Computed values

[GGA-PBEsol] stannite Cu2CdSiTe4 (I-42m), -1.2% biaxial strain in the (110) plane: electron band mass = 0.17 m_e
[r²SCAN] Fe₃Cu (No. 221) (remark: doubtful: this method may have relaxed the cell to another structure than the given one): density of states within about 0.2 eV of the Fermi energy = 0.943 states/eV per atom, average Fermi velocity = 2.651 10⁵ m/s, spin polarization near the Fermi level = -69.29 %, elastic constant C11 = 129.1 GPa, elastic constant C12 = 207.8 GPa, elastic constant C13 = 144.7 GPa
[r²SCAN] VAg₃ (No. 139) (remark: not the ground state): net magnetization = 0.82 μB/atom
[rev-vdW-DF2] TiAl8 (I4/mmm): density of states within about 0.2 eV of the Fermi energy = 0.559 states/eV per atom
[r²SCAN] YPd₆Sb (No. 123): average volume per atom = 16.7 A^3/atom
[r²SCAN+D3(BJ)] ordered Sc₃Mg₀.₅Zn₀.₅O (No. 225), under biaxial strain of +1.6% in the (110) plane: density of states within about 0.2 eV of the Fermi energy = 0.488 states/eV per atom, E_strain = 6.168 meV atom⁻¹, mean in-plane normal stress in the tension-positive convention = 3.555 GPa
[r²SCAN] PdPt₃Se₈ (No. 148): calculated band-gap energy = 0.00 eV
[HSEsol] SbGa₂NAs₂ (No. 44): density of states within about 0.2 eV of the Fermi energy = 0.220 states/eV per atom